KCuHfSe3 in Pnma
functional: r2SCAN
rigidity modulus: 19 GPa
modulus of elasticity: 49 GPa

K₈Hg₂In₅VTe₁₆ in Cmm2, interstitial copper (Cuᵢ)
functional: r²SCAN+rVV10
binding energy of a single interstitial Cu atom: 0.53 eV
ΔV_rel(Cu_i): 12.9 Å3
total magnetic moment of the cell with one extra Cu atom relative to the pristine cell: 0.34 μB

LaLu(BO3)2 in Pmc21, (111) surface
functional: r2SCAN
surface energy: 1.10 J/m²

MnFeCo₂ in P4/mmm
functional: r2SCAN
average volume per atom: 11.5 Å³ per atom